- scandium trialuminide (space group Pm-3m, no. 221), Hf atom occupying an Al lattice site (Hf_Al), chemical potentials bounded by the elemental phases or spontaneous vacancy formation, competing compounds not considered: RPBE on r2SCAN geometries (remark: not checked against measurements) heat of solution of bulk hafnium at the Al-rich limit 1.09 eV, heat of solution of bulk hafnium at the Sc-rich limit 0.51 eV
- amorphous form of InGaZnO4, In atom (bonded to 6 O at 2.02 to 2.38 Å), defect-free, melt-quenched sample 6: r2SCAN with semicore states (remark: such values missed their lab check, which had only other elements; a learned potential made the glass) ¹¹⁵In nuclear quadrupole coupling constant (C_Q) -328 MHz
- Mo(110)-(2×1) with 0.5 ML of O in threefold hollow sites, Ti atom (in C6H18N3Ti; bonded to 3 N, and to 2 O of the surface) of the adsorbed product of the step Ti(NMe2)4 → Ti(NMe2)3* + NMe2*, adsorbed at a surface density of 0.89 × 10¹⁴ per cm²: RPBE ΔSCF on r2SCAN+rVV10 geometries (remark: not checked against measurements; the product may have lower forms; less sure for a transition metal in a compound) core-level Ti 2p3/2 binding-energy shift (relative to Ti bonded to 4 N in gaseous Ti(NMe2)4, after adding the adsorbate-free surface's work function) -0.23 eV
- monoclinic ZrO2 (space group P21/c), vacancy of O, charge -1, spin 1/2, on the O site with 4 Zr at a mean 2.21 Å, about C1 symmetry, nucleus: Zr with 6 O at 2.07 to 2.26 Å, 3.43 Å from the atom with the most spin: PBEsol on HSE06 geometries integrated spin magnetization in the atom's Voronoi volume 0.057 electrons
- amorphous SiO2 with 4.1 OH per 100 Å² of surface, HfCl4 adsorbed on a full inhibitor layer of methanesulfonic acid (bound by MeSO3H + OH* → CH3SO3* + H2O; 3.4 per nm²), less one molecule per cell,, surface cell area 1.45 nm²: ωB97M-V//r2SCAN+rVV10 (remark: not checked against measurements; one patch of a glass that a learned potential made; the slab has a lower form) E_ads of the molecule (negative = bound) -1.41 eV
- the reaction Mo(C6H6)* → Mo(cyclo[CCHCHCHCHCH])* + H* on Mo/N-terminated β-Mo2N(001): optB88-vdW//rev-vdW-DF2 (remark: this method puts whole depositions too far uphill) ΔE_rxn (species adsorbed separately) 0.15 eV
- otherwise clean 1 ML Ge/Si(001)-(2×1), reaction SnH2* → Sn* + H2(g) (elimination from an adsorbed fragment; the group's H leaves with one of its own H atoms) bridging neighbouring atoms of two dimers in one row (Ge and Ge), 2.36 nm² supercell: HSE06-D3(BJ)//r2SCAN+rVV10 (remark: not checked against measurements; the surface rearranged as it relaxed) activation barrier from the start of the path 0.92 eV, activation energy of the reverse reaction starting from the adsorbed products 1.10 eV
- the reaction SiHOH* → SiOH* + H* on Mo/Si-terminated tetragonal MoSi2(110): optB88-vdW//rev-vdW-DF2 (remark: the same calculation in rev-vdW-DF2 missed its lab check) forward activation barrier from the adsorbed reactant 0.62 eV
- copper (space group Fm-3m, no. 225), F_Cu–S_Cu defect pair, 108-site supercell, 2.91 Å apart, on lattice sites 2.53 Å apart, sharing no host neighbours: r2SCAN change in relaxation volume upon pair formation -0.3 Å³, maximum host-atom displacement 0.08 Å, q_Bader(F) -0.76 e, d_min(F-Cu) 2.21 Å, F off-site displacement 0.54 Å, q_Bader(S) -0.74 e
- H2S adsorbed on Si(111), with one F on each top Si atom, coverage 0.87 per nm², intact: ωB97M-V//r2SCAN+rVV10 (remark: not checked against measurements; an idealized termination) adsorption energy, defined as E(adsorbate/surface) − E(surface) − E(free adsorbate) -0.18 eV
- bare C54-TiSi2(001), F atom (bonded to C; F-C 1.30 Å) of intact adsorbed hexafluorobutadiene, coverage 0.64 per nm²: r2SCAN ΔSCF on r2SCAN+rVV10 geometries (remark: not checked against measurements; the thin slab distorts; the surface is metastable, as it has a lower form; at best metastable, as a reacted form is lower; a charge-transfer final state, so the main line may lie higher) ΔEB(F 1s) vs. C4F6(g) (F bound to C, 1.31 Å from its heavy neighbor) after adding the work function Φ of the adsorbate-free surface -1.90 eV, final-state (screening) part of the F 1s shift (relative to F bonded to C in gaseous C4F6, 1.31 Å from its heavy neighbour, after adding the adsorbate-free surface's work function) -2.11 eV
- one F atom replacing one O atom in amorphous In-Ga-Zn oxide (In:Ga:Zn atomic ratio 3:2:1), fourfold-coordinated O site, originally 1.89 Å from Ga, 1.94 Å from Zn, 2.18 and 2.49 Å from two In, Fermi level at the bottom of the conduction band, ½F2 and ½O2 as references: r2SCAN (remark: a learned potential made the glass; not checked against measurements; one site in one model) ΔEf (charge +1) -0.96 eV
- Ag⁻ + I dissociation channel of gas-phase AgI⁻: ωB97M-V//ωB97X-D3(BJ) (remark: not checked against measurements; includes a large, rough spin-orbit shift) D(0 K) 2.83 eV
- As + Ru system (two neutral atoms in free space), zero of energy at infinitely separated atoms, lowest electronic state obtained: scalar-relativistic ωB97M-V (remark: not checked against measurements) interaction energy at a separation of 0.7 Å 667.7 eV, interaction energy at a separation of 0.8 Å 408.8 eV, interaction energy at a separation of 0.9 Å 257.3 eV, interaction energy at a separation of 1 Å 163.0 eV, interaction energy at a separation of 1.1 Å 102.4 eV, interaction energy at a separation of 1.2 Å 62.93 eV
- dissociative (e,2e) ionization of gas-phase CF3CH2OH to OH⁺ and neutral CF3CH2, parent molecule: 2,2,2-trifluoroethanol: PBE0-D3(BJ)//ωB97X-D3(BJ) thermodynamic threshold (T = 0 K) 16.87 eV
- hydroxylated monoclinic HfO2 (-111) facet with 2.3 terminal OH and 2.3 μ-OH groups per nm², C atom (bonded to 2 H, C and Si) of intact adsorbed Si(nPr)Cl3, adsorbed at a surface density of 0.76 × 10¹⁴ per cm²: r2SCAN ΔSCF on r2SCAN+rVV10 geometries (remark: its lab check passed, but had no case like this; at best metastable, as a reacted form is lower) C 1s BE (vs. E_vac of the adsorbate-free surface, one-point calibration to experiment) 289.33 eV
- SiMe3F adsorbed on bare Ru(0001), associative (non-dissociative) adsorption at 0.99 nm⁻²: r2SCAN+rVV10 (remark: at best metastable, as a reacted form is lower in r2SCAN+rVV10) net Bader charge of the adsorbate -0.05 e, ΔΦ_ads -1.05 eV
- a-In-Zn-O (cation ratio In:Zn = 2:1), In atom (with a share of the trapped electrons; neighbours O at 2.15, 2.18 and 2.36 Å; H at 1.99 Å; nearest metal Zn at 2.87 Å; 1.85 Å from the defect) at an O vacancy holding one H (charge -1; as H on metal; the missing O was bonded to 3 In and 1 Zn; nearest metals In at 1.8 Å, In at 2.0 Å, Zn at 2.1 Å, In at 3.2 Å and In at 3.4 Å): LAK ΔSCF on r2SCAN geometries (remark: not checked against measurements; a learned potential made the glass; it may ionize in a larger cell; metals trap two of the electrons, and in HSE06 such forms are almost never as stable as charge +1; includes a lasting rearrangement of the glass; without the cell's charged background, about 0.2 eV higher per unit of positive charge) EB(In 3d) − ⟨EB(In 3d, defect-free film)⟩ -0.48 eV
- B-ditantalum pentoxide (space group C2/c, no. 15), S atom occupying an O lattice site (S_O), 4e Wyckoff site, 2 Ta neighbours, mean distance 1.91 Å: DD-RSH-CAM (remark: this charge state isn't settled) d_min(S–Ta), q = -2 2.32 Å, S displacement from the ideal lattice site, charge state -2 0.73 Å
- tungsten silicide (space group I4/mmm, no. 139), Pt diffusion via vacancies, on the W sublattice, in a pair with one W vacancy: r2SCAN QTAIM charge of Pt in the ground-state configuration -1.28 e, local magnetic moment on Pt in the most stable configuration 0.0 μ_B, relaxation volume in the lowest-energy state -0.2 Å³, shortest Pt–Si interatomic distance in the most stable configuration 2.50 Å, shortest Pt–W interatomic distance in the most stable configuration 3.07 Å
- aqueous equilibrium [Fe(C2H9N2)(OH)(H2O)4]³⁺ ⇌ [Fe(C2H8N2)(OH)(H2O)3]²⁺ + H2O + H⁺, ligand, in any protonation state: ethylenediamine: ωB97M-V/SMD//B3LYP-D4 with no outer waters and a literature proton hydration energy (remark: this method missed its lab check; the method's mean absolute error on like measurements is 4.1 log units) pK_a at 25 °C -3.5, standard Gibbs free energy of reaction at 25 °C -20.1 kJ mol⁻¹
- HfO2 (polar orthorhombic Pca2₁) doped with Mg on 3.12% of the cation sublattice and charge-balanced by vacancies on 1.56% of O sites, in-plane lattice fixed to the polar phase's (001) plane at -1% biaxial strain, most stable orientation of this phase, one Hf31MgO63 special quasirandom structure: r2SCAN (remark: not checked against measurements) minimum pseudocubic lattice parameter 4.977 Å, pseudocubic lattice parameter bpc, with apc ≤ bpc ≤ cpc 5.101 Å, maximum pseudocubic lattice parameter 5.187 Å
- gas-phase dissociative ionization e⁻ + 2-C5F8 → C2F5⁺ + CF3CC + 2 e⁻, parent molecule: octafluoro-2-pentyne: r2SCAN-D4//ωB97X-D3(BJ) thermodynamic threshold (T = 0 K) 14.28 eV
- Al2Sc (space group Fd-3m), Sc on Al's site paired with interstitial Al, lowest such form found: PBEsol + dilute-defect thermodynamics (remark: not checked against measurements) apparent defect formation energy at 300 °C, stoichiometric composition 4.32 eV, E_f^eff (300 °C, 0.2 at.% excess Al) 5.27 eV, E_f^eff (300 °C, 0.2 at.% excess Sc) 3.37 eV
- zinc telluride (space group F-43m, no. 216), substitutional Be solute on the Zn site at a coherent (111) twin boundary, ortho-twin, in the 0 charge state: HSE06 on r2SCAN geometries (remark: not checked against measurements) segregation energy at the site closest to the fault plane (negative = bound) 0.016 eV, minimum segregation energy among sites near the fault, negative if attractive -0.001 eV
- InHI⁺ formation from gaseous InH2I⁺ by neutral loss of H: ωB97M-V//ωB97X-D3(BJ) (remark: not checked against measurements) D(0 K) 1.04 eV
- Σ87 (11 -7 2)[11-2] symmetric tilt grain boundary in bcc Ta: RPBE (remark: not checked against measurements; may depend on the cell's size) work of separation 3.46 J/m^2
- aqueous-phase rupture of the Zr–O linkage in Zr(OH)3-OZr(OH)3, a cluster mimicking ZrO2, by HF2⁻ in the presence of NH4⁺, with 3 extra waters treated explicitly, 1 mol L⁻¹ preassembled etchant, metal first coordinates the incoming group: ωB97M-V/SMD//B3LYP-D4 (remark: this method missed its lab check; includes the metal's uptake of water; the metal may hold too few waters; forms with a further bridge, which can be much lower, were left out) E_elec(RC) rel. to isolated reactants -140.1 kJ mol⁻¹, Eel(TS1, Zr-F formation) − Eel(separated reactants) -127.2 kJ mol⁻¹, ΔEel(INT1, bond intact, new non-aqua ligand on the metal) vs. separated reactants -193.4 kJ mol⁻¹, electronic energy of TS2 (2 H transfers) relative to the separated reactants -122.6 kJ mol⁻¹, ΔE_elec (separated reactants → Int2, bond intact, new metal-bound group other than H2O) -185.5 kJ mol⁻¹, electronic energy of the third transition state (formation of the Zr–F bond) with respect to the isolated reactants -170.6 kJ mol⁻¹
- transition state of the gas-phase oxidative addition Ru(C2H5)Cp(CO) + H2 → RuH2(C2H5)Cp(CO), singlet channel, step 1 out of 2: ωB97X-D3(BJ) internuclear distance R(H-H) of the bond that undergoes scission 0.76 Å, Mayer bond order of the breaking H–H bond 0.94, Ru–H bond length (shorter bond formed by the reaction) 2.75 Å, Ru-H Mayer index, shorter of the reaction's new bonds 0.06, Ru–H distance for the longer bond formed in the reaction 3.39 Å, MBO of the longer Ru–H bond formed by the reaction 0.04
- an isolated pair of neutral Sc and Rb atoms, lowest electronic state found, relative to the separate atoms: scalar-relativistic CCSD(T) (remark: not checked against measurements) interaction energy at a separation of 2.6 Å 1.001 eV, interaction energy at a separation of 2.8 Å 0.677 eV, interaction energy at a separation of 3 Å 0.489 eV
- wurtzite ZnO with silicon substituted on 2.08% of cation sites and a compensating cation-vacancy concentration of 2.08% of cation sites, unstressed, disorder represented by a single Zn46SiO48 quasirandom cell: r2SCAN+rVV10 average Bader charge of Zn 1.29 e, average Bader charge of Si 3.30 e, average Bader charge of O -1.31 e
- gas-phase silylation Rh(acac)(cod) + SiH4 → Rh(SiH3)(cod) + Hacac, Hacac: acetylacetone (enol), acac: acetylacetonate, cod: 1,5-cyclooctadiene: transition-state theory with Eckart tunneling on ωB97M-V//ωB97X-D3(BJ) (remark: not checked against measurements) common logarithm of the limiting high-pressure reaction probability per collision at 100 °C -18.3, common logarithm of the limiting high-pressure reaction probability per collision at 200 °C -15.1, common logarithm of the limiting high-pressure reaction probability per collision at 300 °C -13.0, common logarithm of the limiting high-pressure reaction probability per collision at 400 °C -11.5